Calculated properties

At the HSE06 level, a (10-11)-oriented surface of SrMg$_{2}$P$_{2}$O$_{8}$ in #147 (film thickness 11.8 Å) shows a computed band gap of 6.00 eV.